ordered In$_{0.375}$Al$_{0.625}$P in P3m1 | PET-MAD-S 1.6 (machine-learned potential) | modulus of rigidity (Hill average): 39.53 GPa | modulus of elasticity (Hill average): 100.9 GPa | elastic constant C$_{11}$: 131.7 GPa | elastic constant C$_{12}$: 53.71 GPa | elastic constant C$_{13}$: 36.57 GPa | elastic constant C$_{33}$: 160.2 GPa